Computed values

Formula; Space group; Method; Result
cubic Zr₄CN₃; Pm3̄m, no. 221; r²SCAN; "Zr 4d contribution to N(EF) in states per eV per Zr atom 0.45; C 2p contribution to N(EF) in states per eV per C atom 0.15; N 2p contribution to N(EF) in states per eV per N atom 0.10"
SrRhAl4; Pmma; r²SCAN; "Sr 4d contribution to N(EF) in states per eV per Sr atom 0.27; Rh 4d contribution to N(EF) in states per eV per Rh atom 0.22; Al 3p contribution to N(EF) in states per eV per Al atom 0.25"
CuAu2Zn6; C2/m; r²SCAN; "Cu 3d contribution to N(EF) in states per eV per Cu atom 0.067; Au 5d contribution to N(EF) in states per eV per Au atom 0.047; Zn 3d contribution to N(EF) in states per eV per Zn atom 0.005"
cubic MnNiRuGe; F4̄3m, no. 216; r²SCAN; "Mn 3d contribution to N(EF) in states per eV per Mn atom 0.15; Ni 3d contribution to N(EF) in states per eV per Ni atom 0.11; Ru 4d contribution to N(EF) in states per eV per Ru atom 0.51; Ge 4s contribution to N(EF) in states per eV per Ge atom 0.019; Ge 4p contribution to N(EF) in states per eV per Ge atom 0.16"
Y2MnB10; Pbam; r²SCAN; "Y 4d contribution to N(EF) in states per eV per Y atom 0.42; Mn 3d contribution to N(EF) in states per eV per Mn atom 0.70; B 2p contribution to N(EF) in states per eV per B atom 0.067"
Cu2AuAl2; C2/m; r²SCAN; "Cu 3d contribution to N(EF) in states per eV per Cu atom 0.057; Au 5d contribution to N(EF) in states per eV per Au atom 0.058; Al 3p contribution to N(EF) in states per eV per Al atom 0.23"
rhombohedral BaYbAsBr; R3m, no. 160; r²SCAN+rVV10; "Ba 5d contribution to N(EF) in states per eV per Ba atom 0.037; Yb 5d contribution to N(EF) in states per eV per Yb atom 0.023; Yb 4f contribution to N(EF) in states per eV per Yb atom 2.77; As 4s contribution to N(EF) in states per eV per As atom 0.00; As 4p contribution to N(EF) in states per eV per As atom 0.016; Br 4p contribution to N(EF) in states per eV per Br atom 0.004"
tetragonal Ti₄Nb₃Sn; P4/mmm, no. 123; r²SCAN; "Ti 3d contribution to N(EF) in states per eV per Ti atom 0.75; Nb 4d contribution to N(EF) in states per eV per Nb atom 0.68; Sn 5s contribution to N(EF) in states per eV per Sn atom 0.020; Sn 5p contribution to N(EF) in states per eV per Sn atom 0.19"
orthorhombic Tb₂Al; Pnma, no. 62; r²SCAN; "Tb 5d contribution to N(EF) in states per eV per Tb atom 0.89; Al 3p contribution to N(EF) in states per eV per Al atom 0.35"
orthorhombic Y₃ThP₄; Cmmm, no. 65; r²SCAN; "Y 4d contribution to N(EF) in states per eV per Y atom 0.28; Th 6d contribution to N(EF) in states per eV per Th atom 0.36; Th 5f contribution to N(EF) in states per eV per Th atom 0.16; P 3p contribution to N(EF) in states per eV per P atom 0.063"
monoclinic Pd₂ZnSi₂; C2/m, no. 12; r²SCAN; "Pd 4d contribution to N(EF) in states per eV per Pd atom 0.18; Zn 3d contribution to N(EF) in states per eV per Zn atom 0.005; Si 3p contribution to N(EF) in states per eV per Si atom 0.28"
hexagonal Ti₃Si; P6₃/mmc, no. 194; r²SCAN; "Ti 3d contribution to N(EF) in states per eV per Ti atom 0.99; Si 3p contribution to N(EF) in states per eV per Si atom 0.15"
tetragonal Zr₂Rh₅AlB₂; P4/mbm, no. 127; r²SCAN; "Zr 4d contribution to N(EF) in states per eV per Zr atom 0.56; Rh 4d contribution to N(EF) in states per eV per Rh atom 0.37; Al 3p contribution to N(EF) in states per eV per Al atom 0.13; B 2p contribution to N(EF) in states per eV per B atom 0.13"
YScZnGa; F-43m; r²SCAN; "Y 4d contribution to N(EF) in states per eV per Y atom 0.92; Sc 3d contribution to N(EF) in states per eV per Sc atom 1.18; Zn 3d contribution to N(EF) in states per eV per Zn atom 0.015; Ga 4s contribution to N(EF) in states per eV per Ga atom 0.028; Ga 4p contribution to N(EF) in states per eV per Ga atom 0.082"
hexagonal MgNb₄S₈; P6₃/mmc, no. 194; r²SCAN; "Nb 4d contribution to N(EF) in states per eV per Nb atom 0.86; S 3p contribution to N(EF) in states per eV per S atom 0.11"
rhombohedral VMoMnFeAl; R3m, no. 160; r²SCAN; "V 3d contribution to N(EF) in states per eV per V atom 0.17; Mo 4d contribution to N(EF) in states per eV per Mo atom 0.31; Mn 3d contribution to N(EF) in states per eV per Mn atom 0.19; Fe 3d contribution to N(EF) in states per eV per Fe atom 0.50; Al 3p contribution to N(EF) in states per eV per Al atom 0.070"
tetragonal LaYIn₆; P4/mmm, no. 123; r²SCAN; "La 5d contribution to N(EF) in states per eV per La atom 0.57; La 4f contribution to N(EF) in states per eV per La atom 0.17; Y 4d contribution to N(EF) in states per eV per Y atom 0.66; In 5s contribution to N(EF) in states per eV per In atom 0.12; In 5p contribution to N(EF) in states per eV per In atom 0.30"
monoclinic ScGa₂Al₆; C2/m, no. 12; r²SCAN; "Sc 3d contribution to N(EF) in states per eV per Sc atom 0.90; Ga 4s contribution to N(EF) in states per eV per Ga atom 0.064; Ga 4p contribution to N(EF) in states per eV per Ga atom 0.29; Al 3p contribution to N(EF) in states per eV per Al atom 0.26"
hexagonal LaIrSn; P6̄2m, no. 189; r²SCAN; "La 5d contribution to N(EF) in states per eV per La atom 0.74; La 4f contribution to N(EF) in states per eV per La atom 0.10; Ir 5d contribution to N(EF) in states per eV per Ir atom 0.49; Sn 5s contribution to N(EF) in states per eV per Sn atom 0.028; Sn 5p contribution to N(EF) in states per eV per Sn atom 0.56"
orthorhombic Mn₁₄FeGa; Cmmm, no. 65; r²SCAN; "Mn 3d contribution to N(EF) in states per eV per Mn atom 0.50; Fe 3d contribution to N(EF) in states per eV per Fe atom 0.51; Ga 4s contribution to N(EF) in states per eV per Ga atom 0.061; Ga 4p contribution to N(EF) in states per eV per Ga atom 0.27"
monoclinic La₆BiSb₂Se₃; C2/m, no. 12; r²SCAN+rVV10; Se 4p contribution to N(EF) in states per eV per Se atom 0.052
orthorhombic ZrFeGe₃; Pbcm, no. 57; r²SCAN; "Zr 4d contribution to N(EF) in states per eV per Zr atom 0.37; Fe 3d contribution to N(EF) in states per eV per Fe atom 0.44; Ge 4s contribution to N(EF) in states per eV per Ge atom 0.016; Ge 4p contribution to N(EF) in states per eV per Ge atom 0.13"
MgMnP; Pnma; r²SCAN; "Mn 3d contribution to N(EF) in states per eV per Mn atom 0.57; P 3p contribution to N(EF) in states per eV per P atom 0.11"
monoclinic HfTi₂Ni₃PdAs₄; Pm, no. 6; r²SCAN; "Hf 5d contribution to N(EF) in states per eV per Hf atom 0.19; Ti 3d contribution to N(EF) in states per eV per Ti atom 0.44; Ni 3d contribution to N(EF) in states per eV per Ni atom 0.17; Pd 4d contribution to N(EF) in states per eV per Pd atom 0.060; As 4s contribution to N(EF) in states per eV per As atom 0.004; As 4p contribution to N(EF) in states per eV per As atom 0.062"